Computed values

MnMoPtNi [Pmmm] was studied in r²SCAN (remark: doubtful), where its density of states within about 0.2 eV of the Fermi level equals 0.578 states/eV per atom, its mean Fermi velocity equals 3.045 10⁵ m/s, its spin polarisation near the Fermi level equals -52.66 % and its largest spin moment on one atom equals 3.275 μB.
Mg3Y3CuSi2 [P-62m, #189] was studied in HSE, where its density of states within about 0.2 eV of the Fermi level equals 0.156 states/eV per atom.
Within PBEsol+SOC, GdMn2Si2 [I4/mmm, #139] is found to have a density of states within about 0.2 eV of the Fermi level of 0.539 states/eV per atom, a largest spin moment on one atom of 6.723 μB and a largest orbital moment on one atom, in size of 0.026 μB.
Within GGA-PBEsol, In3As2Sb [P-3m1] (-1.2% uniaxial strain along [0001]) is found to have a density of states within about 0.2 eV of the Fermi level of 0.475 states/eV per atom, an energy relative to the unstrained cell of 0.484 meV/atom and a uniaxial stress, positive in tension of -0.562 GPa.